crystal & space group & method & remark & result \\
\hline
LaMgPd2In4 & Amm2 & r²SCAN & metallic, and in good metals electrons carry most of the heat & Pugh ratio (K/G) 2.65; v_l 3.88 km/s; shear wave velocity 1.95 km/s; mean acoustic wave velocity 2.18 km/s; θ_D 230 K; κ_min 0.54 W m⁻¹ K⁻¹ \\
NH4(H2O2)F & Pnma & r2SCAN+rVV10 & - & electron DOS mass m_de 6.0 m₀; N_C (300 K) 3.7e+20 cm⁻³; energy of the next conduction band above the lowest one 0.00 eV; hole DOS mass m_dh 34 m₀; effective density of states for holes at T = 300 K 4.9e+21 cm⁻³; energy separation between the two highest valence bands 0.00 eV \\
Eu3Co2H12 & P-3m1 & r²SCAN & - & mean atomic volume 10.0 Å³ per atom \\
USn3 & Pm-3m & r²SCAN & - & Fermi-level DOS including spin-orbit effects 0.76 per eV per atom \\
La4SnSbO & Cmcm & r2SCAN+rVV10 & - & O 2p electron count per atom (filled states) 4.7; O 2p-band center vs. E_F (occupied states) -5.10 eV \\
Ti4VPd & C2/m & r²SCAN & - & average Bader volume of Ti 14.0 Å^3; average Bader volume of V 17.8 Å^3; average Bader volume of Pd 23.1 Å^3 \\
La4Ir3 & I-43d & r²SCAN & - & La 5d electron count per atom (filled states) 2.1; La 5d-band center vs. E_F (occupied states) -2.48 eV; La 4f electron count per atom (filled states) 0.2; La 4f-band center vs. E_F (occupied states) -1.98 eV; Ir 5d electron count per atom (filled states) 8.1; Ir 5d-band center vs. E_F (occupied states) -2.22 eV \\
MgRh4Zn2Ga & P4/mmm & r²SCAN & - & interband contribution to ε_2 at 3 eV 11; interband contribution to ε_2 at 5 eV 4.7 \\
Li4Fe3V3Sb2O16 & P1 & r2SCAN+U & - & size of the spin moment per iron atom with spin-orbit interaction included 3.92 Bohr magnetons; size of the spin moment per vanadium atom with spin-orbit interaction included 1.44 Bohr magnetons; total m_s (with SOC) 9.00 μB per formula unit \\
CaCuScTe2Se & Cmcm & r²SCAN & - & mean atomic volume 24.7 Å³ per atom \\
Ca4Rh2CuZn & P-6m2 & r2SCAN+rVV10 & - & small-sphere absorption in water over the 400–700 nm range 27 μm²/μm³; small-sphere absorption in water over the 700–1350 nm range 11 μm²/μm³ \\
YAu4Zn3 & R-3m & r²SCAN & - & CIELAB lightness 86; a* 6; colour coordinate b* 6; C*_ab 8 \\